HSE06 gives Ca$_{4}$TeSeF$_{4}$ in No. 65 a distance from fluorine to the furthest atom in its first coordination sphere of 2.337 angstrom.
r2SCAN gives Ca$_{2}$HgF$_{6}$ in No. 71 a distance from fluorine to the furthest atom in its first coordination sphere of 2.820 angstrom.
HSE06+D3 predicts that Br$_{3}$F in No. 36 (at 4 GPa) has a distance from fluorine to the furthest atom in its first coordination sphere of 1.882 angstrom and a ΔV/V of -25.49 %.
HSE06+D3 predicts that SeOF2 in P21/m (at 2 GPa) has a distance from fluorine to the furthest atom in its first coordination sphere of 1.756 angstrom and a ΔV/V of -13.72 %.
r2SCAN predicts that K$_{2}$MgH$_{3}$F in No. 71 (at 3 GPa) has a distance from fluorine to the furthest atom in its first coordination sphere of 1.992 angstrom and a ΔV/V of -8.242 %.
r2SCAN predicts that BaAsF in No. 63 (biaxial ε$_{∥}$ = -2%, (001) plane) has a distance from fluorine to the furthest atom in its first coordination sphere of 2.644 angstrom and a strain perpendicular to the (001) plane of 0.813 %.
r2SCAN+D3(BJ) gives AsPO$_{2}$F$_{6}$ in No. 2 (at 4 GPa) a distance from fluorine to the furthest atom in its first coordination sphere of 1.728 angstrom and a ΔV/V of -13.58 %.
HSE06 gives CsBi$_{2}$F$_{7}$ in No. 65 (+0.75% strain applied along the [001] axis) a distance from fluorine to the furthest atom in its first coordination sphere of 2.344 angstrom and a mean transverse strain ε$_{trans}$ of -0.118 %.
HSE06 gives ferruccite (sodium borofluoride) a distance from fluorine to the furthest atom in its first coordination sphere of 1.399 angstrom.